At the r²SCAN+rVV10 level, the reaction HfCl4 → HfCl3* + Cl* at a full inhibitor layer of (dimethylamino)dimethyl(octyl)silane (bound by SiMe2(nOct)(NMe2) → SiC11H26N* + CH3*; 1.3 per nm²), less one molecule per cell, on clean W(110) (1.48 nm² supercell) shows a reacting Hf-Cl distance at the transition state of 4.00 Å and a reacting Cl-W distance at the transition state of 2.53 Å.